Calculated properties

We ran r²SCAN on r²SCAN+rVV10 geometries on a free-standing (101) film of 6 cation layers cut from polar orthorhombic (Pca21) Hf0.5Zr0.5O2 (polar axis c, Hf and Zr in alternate planes, bare) (remark: not checked against measurements; includes the effect of the field from its faces' net charge) and found that its slab energy in excess of the bulk crystal divided by the total area of both surfaces is 1.864 J/m² and its E − E(bulk monoclinic P21/c) is 768.2 meV per cation.
When a free-standing HfO<sub>2</sub> slab (parent phase: tetragonal P42/nmc, orientation: (101), cation layers: 2) (indexed on a 3.6 × 3.6 × 5.2 Å cell, with 4 × (O replaced by 2 F) on each face per 45 Å² cell) is calculated with HSE06 on r²SCAN+rVV10 geometries (remark: not checked against measurements; the film left that phase as it relaxed, and what it became depends on the search; the phase may yet survive in DFT), the excess energy normalised to surface area, averaged over both sides, taking the crystal and free HF and H<sub>2</sub>O at 0 K as zero is -1.165 J/m², the energy measured from bulk monoclinic (P21/c) and reservoirs of free HF and H<sub>2</sub>O at 0 K is -658.1 meV per cation, the formation energy of the F-substituted slab from the clean slab and HF with loss of H<sub>2</sub>O, per O replaced by 2 F (negative if favourable) is -1.606 eV and the absolute electrostatic potential energy difference between the vacuum regions on either side of the slab is 0.00 eV.
When a free-standing (011) film of 16 cation layers cut from polar orthorhombic (Pca21) ZrO2 (polar axis c, bare, faces named by its polarization as cut) is calculated with r²SCAN on r²SCAN+rVV10 geometries (remark: not checked against measurements; the film left that phase as it relaxed, and what it became depends on the search), the slab energy in excess of the bulk crystal divided by the total area of both surfaces is 1.449 J/m², the E − E(bulk monoclinic P21/c) is 263.8 meV per cation and the vacuum level difference between the polar faces (positive minus negative) is 0.00 eV.